Computed values

compound  symmetry  system  functional  remark  energy of formation [eV]
ordered Mg0.5Cd0.5O  Pmmn  neutral O monovacancy (next to 2 Cd and 4 Mg), 32-atom cell, from the pure elements  r2SCAN  -  4.8
In3P2Sb  P3m1  neutral P-on-Sb antisite (site 1 of 2), 48-atom cell, from the pure elements  PBEsol  -  -0.5
Mn7CdO12  Im-3  neutral O vacancy, 40-atom cell, from the pure elements  r2SCAN  -  4.2
Ga3PdSr3  P-1  neutral Pd monovacancy, 28-atom cell, from the pure elements  vdW-DF3-opt2  doubtful: it includes the strain energy of another functional's geometry  2.0
barium thioaluminate  P4/nbm  neutral Al self-interstitial, 28-atom cell, from the pure elements  SevenNet-0 (machine-learned potential)  -  1.7
Br6IK  P-1  neutral O in an interstitial position, 24-atom cell, from the pure elements  SevenNet-0 (machine-learned potential)  -  0.2
Al2AsGa2P3  P1  neutral antisite As on the P sublattice (site 5 of 6), 32-atom cell, from the pure elements  PBEsol  -  0.3
ordered CdSe0.125Te0.875  R3m  neutral Te monovacancy (site 4 of 7), 48-atom cell, from the pure elements  r2SCAN  -  2.9